Simulation summary

Q: What does r2SCAN+D3(BJ) give for CdHgTe2 [P-4m2]?
A: The GH is 13.79 GPa, the VRH-averaged elastic modulus E is 37.38 GPa, the elastic tensor component C11 is 66.01 GPa, the elastic tensor component C12 is 25.79 GPa and the elastic tensor component C13 is 37.50 GPa.

Q: What does MACE-MPA-0+D3(BJ) (machine-learned potential) give for Cd4HgSe5 [Cm]?
A: The GH is 10.91 GPa and the VRH-averaged elastic modulus E is 30.22 GPa.

Q: What does GFN1-xTB (tight binding) give for In5GaN6 [R3]?
A: The GH is 31.77 GPa, the VRH-averaged elastic modulus E is 84.20 GPa, the elastic tensor component C11 is 125.7 GPa, the elastic tensor component C12 is 58.68 GPa, the elastic tensor component C13 is 52.50 GPa and the elastic tensor component C33 is 143.5 GPa.

Task: estimate the PET-OMAD-S (machine-learned potential) result for MoN2W [P3m1].
Answer: GH 208.0 GPa, VRH-averaged elastic modulus E 523.0 GPa, ω_max(Γ) of the simulation cell 632.8 1/cm and E − E(P-6m2 order, 12% unlike pairs) -2.065 meV per atom

Q: What does SevenNet-0 (machine-learned potential) give for Co2NiPdPt2 [C2/m]?
A: The GH is 69.16 GPa and the VRH-averaged elastic modulus E is 187.1 GPa.

Task: estimate the MACE-MPA-0 (machine-learned potential) result for CaCuNiP2 [I-4m2].
Answer: GH 50.18 GPa, VRH-averaged elastic modulus E 126.6 GPa, elastic tensor component C11 187.1 GPa, elastic tensor component C12 32.29 GPa, elastic tensor component C13 57.08 GPa and elastic tensor component C33 131.4 GPa

Q: What does GGA-PBE give for Ca6GaN5 [P63/mcm]?
A: The GH is 28.30 GPa, the VRH-averaged elastic modulus E is 74.94 GPa, the elastic tensor component C11 is 140.4 GPa, the elastic tensor component C12 is 52.37 GPa and the elastic tensor component C13 is 24.63 GPa.

Task: estimate the GGA-PBEsol result for zinc metatitanate [C2/m].
Answer: GH 41.60 GPa, VRH-averaged elastic modulus E 112.5 GPa, Poisson's ratio (Hill) 0.352, longitudinal sound velocity vl (polycrystalline) 6.261 km/s and transverse sound velocity vt of the polycrystalline aggregate 2.994 km/s

Q: What does GFN1-xTB (tight binding) give for bulk Janus 3R-MoSSe (remark: doubtful: it relaxed to a cell whose proportions differ from the given one's by over 8%)?
A: The GH is 28.34 GPa, the VRH-averaged elastic modulus E is 71.55 GPa, the elastic tensor component C11 is 140.2 GPa, the elastic tensor component C12 is 35.53 GPa and the elastic tensor component C13 is 10.92 GPa.

Q: What does SevenNet-0 (machine-learned potential) give for Ba2SiN2Cl2 [C2/m]?
A: The GH is 10.48 GPa, the VRH-averaged elastic modulus E is 27.82 GPa, the Poisson's ratio (Hill) is 0.327, the longitudinal sound velocity vl (polycrystalline) is 3.375 km/s, the transverse sound velocity vt of the polycrystalline aggregate is 1.712 km/s and the Debye temperature from elastic constants is 191.3 K.

Task: estimate the GGA-PBEsol result for rutile NiF2 [P42/mnm] (remark: doubtful).
Answer: GH 27.07 GPa, VRH-averaged elastic modulus E 75.82 GPa, Poisson's ratio (Hill) 0.400, longitudinal sound velocity vl (polycrystalline) 5.759 km/s and transverse sound velocity vt of the polycrystalline aggregate 2.349 km/s
Experiment gives it a shear modulus of 45.9 GPa, a Poisson's ratio of 0.331 (rutile, 300 K, Hill average from single-crystal elastic constants, ultrasonic pulse), a longitudinal speed of sound of 6.147 km/s (rutile, 300 K, isotropic Hill average from single-crystal elastic constants, ultrasonic pulse) and a transverse speed of sound of 3.088 km/s (rutile, 300 K, isotropic Hill average from single-crystal elastic constants, ultrasonic pulse).

Task: estimate the GGA-PBE result for BiNb [I4_1md] (remark: doubtful).
Answer: GH 40.16 GPa, VRH-averaged elastic modulus E 107.3 GPa, elastic tensor component C11 151.2 GPa, elastic tensor component C12 123.8 GPa, elastic tensor component C13 76.51 GPa and elastic tensor component C33 137.9 GPa